First-principles data

Mg3Y3Au2Ag [P-62m] by rMS-RPBEl → DOS within ~0.4 eV of EF 0.771 states/eV per atom
L12 Ir3Sc, neutral Va_Sc, 32 atoms per supercell by SG4 → DOS within ~0.4 eV of EF 0.957 states/eV per atom
C7Nb2Si3Ti2 [#8], Ta_Nb (site 2 of 2), 1 of 6 replaced by HSE06 → DOS within ~0.4 eV of EF 0.196 states/eV per atom
GaMg3Zn8 [#8], neutral Va_Mg (next to 1 Ga, 3 Mg and 12 Zn), 36 atoms per supercell by r2SCAN+D3(BJ)-ATM → DOS within ~0.4 eV of EF 0.279 states/eV per atom
FeIr3 [#221], Ni_Fe, 1 of 8 replaced by r2SCAN+rVV10 → DOS within ~0.4 eV of EF 0.945 states/eV per atom, spin polarization ratio near the Fermi energy 15.30 %, M_tot per cell 27.61 Bohr magnetons, maximum local spin moment 3.279 Bohr magnetons
YPt2Al3 [P-3m1], Zn substituting for Al, 1 in 27 by optB88-vdW → DOS within ~0.4 eV of EF 0.393 states/eV per atom
HfZrInAl [P4mm], neutral Zr-on-Hf antisite, 32-atom cell by HSE06 → DOS within ~0.4 eV of EF 0.524 states/eV per atom
Hf2SSe5Ta [#156] by vdW-DF2 → DOS within ~0.4 eV of EF 0.284 states/eV per atom